## Cs1 N4 O2 Zr5 (P-3m1)
DFT (r2SCAN) results
shear modulus: 95 GPa
Young's modulus: 242 GPa

## C2 Ca1 Co1 (Cmcm)
DFT (r2SCAN) results
remark: the magnetic order is undecided
net moment: 0.20 μB/atom

## Ga13 In14 P28 Sb1 (R3), spin polarization neglected
r2SCANh results
density: 4.49 g/cm³

## K2 Sn1 Te4 Zr1 (Pbcm)
r2SCAN+rVV10 results
volume: 34.0 Å³/atom

## Fe1 Sn1 V1(331) surface (F-43m)
DFT (r2SCAN) results
surface energy: 1.46 J/m2

## B6 Ba3 Ca5 N12 Na2 (R-3m)
hybrid DFT (HSE06) results
net moment: 0.00 μB/atom

## Ag1 Au1 Pt4(001) surface (C2/m)
DFT (r2SCAN) results
surface energy: 1.05 J/m2

## Cs3P7 (P41)
DFT (r2SCAN) results
volume: 35.4 Å³/atom

## Cd4 Cl12 Cs1 Rb3 (Pm)
r2SCAN+rVV10 results
binding energy of a hydrogen-like donor: 89.28 meV
orbital radius of a hydrogen-like donor: 9.8 Å
static permittivity that screens a point charge: 9.1

## N6 Tb5 Zr1(30-1) surface (C2/m)
DFT (r2SCAN) results
work function: 2.03 eV

## Al34 H6 N36 (Cm)
hybrid DFT (HSE06) results
calculated band gap: 5.10 eV

## BaCdO2 (Pnma), (101) surface
DFT (r2SCAN) results
surface energy: 0.78 J/m2

## Ba1 Cd3 S4 (P2/c)
DFT (r2SCAN) results
calculated least direct gap: 2.34 eV
calculated band gap with spin-orbit coupling: 2.33 eV

## Ni2O3 (R-3c)
DFT (r2SCAN) results
calculated band gap: 0.00 eV

## CeTh3O8 (Pm-3m)
DFT (r2SCAN) results
net moment: 0.00 μB/atom

## Cd1 Mg1 Te4 Zn2 (I-42m)
HSEsol results
energy of formation: -0.67 eV/atom

## O49 V31 (P1)
DFT (r2SCAN) results
density: 4.75 g/cm³
energy above competing phases: 44 meV/atom
cohesive energy: 6.17 eV/atom
states at Fermi level: 0.25 per eV per atom

## Ba4 Nb2 O17 Rb4 Ti1 W1 (P1)
hybrid DFT (HSE06) results
calculated least direct gap: 4.88 eV
calculated band gap with spin-orbit coupling: 4.85 eV

## Y3ScS6 (Ia-3)
DFT (r2SCAN) results
energy of formation: -2.34 eV/atom

## Cs2SrI4 (Pbam)
DFT (r2SCAN) results
volume: 53.5 Å³/atom

## Cd1 P2 S2 Ta3 (P-6m2)
DFT (r2SCAN) results
mean surface energy of the equilibrium shape: 0.57 J/m²
share of the equilibrium shape on its main form of face: 75 %
flatness of the equilibrium shape: 5.86
elongation of the equilibrium shape: 1
sphericity of the equilibrium shape: 0.58
formation energy of a 5 nm particle: -0.843 eV per atom

## Ba1 Bi2 Ga6 Rh8 (P4/nmm)
DFT (r2SCAN) results
elongation of the equilibrium shape: 1
flatness of the equilibrium shape: 2.55
share of the equilibrium shape on its main form of face: 51 %
mean surface energy of the equilibrium shape: 0.76 J/m²
formation energy of a 5 nm particle: -0.538 eV per atom

## Mg1 Te2 Zn1(103) surface (I-42d)
DFT (r2SCAN) results
surface energy: 0.46 J/m2

## B3 Ir1 Ta1(131) surface (Cmcm)
DFT (r2SCAN) results
work function: 4.73 eV